Computed values

At the r²SCAN level, ScPd2Zn9 [R-3m] shows an electrons per atom (filled shells, Sc 3d) of 2.2, a band centre from the Fermi level (filled shells, Sc 3d) of -2.02 eV, an electrons per atom (filled shells, Pd 4d) of 9.5, a band centre from the Fermi level (filled shells, Pd 4d) of -2.82 eV, an electrons per atom (filled shells, Zn 3d) of 10 and a band centre from the Fermi level (filled shells, Zn 3d) of -7.86 eV.
At the r²SCAN level, Al2 Ca1 Cu3 [Cmcm] shows a volume of 17.0 Å³ per atom.